RPBE predicts that O at the S position (O_S) in molybdenite (MoS2) in P6_3/mmc (2H polytype, at the measured lattice, charge 0, C3v symmetry) has a ⟨d(O–Mo)⟩ over 3 Mo neighbors of the defect O of 2.080 Å.